{"formula": "tetragonal BaYLiAg", "sg": "No. 139", "xc": "WC", "remark": "doubtful: it includes the strain energy of another functional's geometry", "formation energy per atom [eV/atom]": -0.07}